Simulation summary

## Ca₂Mg₂GeSi (P4mm, no. 99), magnesium-site nickel, under the most favorable growth conditions for the defect
r²SCAN with HSE06 band edges results
formation energy with the Fermi level at midgap: 1.35 eV

## tetragonal PTO, vacancy on the lead sublattice, under the most favorable growth conditions for the defect
r²SCAN with HSE06 band edges results
remark: further charges may be stable
formation energy with the Fermi level at midgap: 0.35 eV